Simulation summary

| Formula | Case | Theory | Remark | Result |
|---|---|---|---|---|
| the gas-phase dissociative ionization e⁻ + InMe(OSiH3) → In(OSiH3)⁺ + CH3 + 2 e⁻ | - | r²SCAN-D4//ωB97X-D3(BJ) | not checked against measurements | thermochemical threshold at 0 K 9.62 eV |
| bare (111)-oriented Cu2O surface | ordered monolayer of the phosphonic acid C18H39O3P (R-PO(OH)2 → RPO3H* + H*, R = octadecyl, H* on a surface anion), surface density 3.23 molecules per nm², 1 in each cell | r²SCAN+rVV10 on rev-vdW-DF2 geometries | not checked against measurements; a non-stoichiometric surface may be more stable; includes a rearrangement of the surface | reaction energy per molecule relative to the uncoated surface and gas-phase molecules (negative = favorable) -3.67 eV |